Computed values

According to r2SCAN, BaFeN3 [#12] has a cell volume per atom of 19.0 A^3/atom.